{"compound": "La2Ir4GeSi3", "space_group": "P-4m2", "system": "-3.6% biaxial (001) strain at constant perpendicular cell length", "method": "PET-OMat-S (machine-learned potential)", "strain energy [meV per atom]": 56.87, "⟨σ∥⟩ (tension positive) [GPa]": -15.37}
{"compound": "InS", "space_group": "Pnnm", "system": "+1.5% uniaxial strain along [100]", "method": "WC", "theoretical VBM–CBM gap [eV]": 1.69, "experiment": "unstrained InS (orthorhombic, Pnnm): band gap 1.9 eV"}
{"compound": "ordered inverse spinel zinc orthotitanate", "system": "(001)-plane biaxial strain: +1.5%", "method": "mBEEF", "theoretical VBM–CBM gap [eV]": 3.04, "experiment": "unstrained Zn2TiO4 (cubic inverse spinel, Fd-3m): optical gap 3.44 eV (direct Tauc plot, phase assigned within multiphase powder, diffuse reflectance Tauc plot)"}
{"compound": "Cd2HgZn2Te5", "space_group": "R3m", "system": "R3m order with 40% unlike pairs", "method": "DFT (PBEsol)", "configurational energy relative to the ordered R3m structure containing 20% unlike pairs [meV per atom]": -0.756}
{"compound": "Ca2LaInS4", "space_group": "Imma", "system": "Imma ordered phase, 62% dissimilar pairs", "method": "PET-OMat-S+D3(BJ) (machine-learned potential)", "bulk modulus B0 [GPa]": 51}
{"compound": "AlSiSb", "space_group": "P3m1", "system": "(11-20)-plane biaxial strain: -3%", "method": "r2SCAN meta-GGA", "average volume per atom [A^3/atom]": 25.3}
{"compound": "Ta2Co2Al", "space_group": "P4/mbm", "method": "TPSS", "density of states N(E) averaged over approximately EF ± 0.2 eV [states/eV per atom]": 0.622}
{"compound": "Hf4ZrS10", "space_group": "C2/m", "system": "+4.5% shear, axes [010] and [001]", "method": "r²SCAN+D3(BJ)", "harmonic average of the effective mass of holes over crystal directions [mₑ]": 0.790, "strain energy [meV per atom]": 7.755, "shear stress σs [GPa]": 2.472}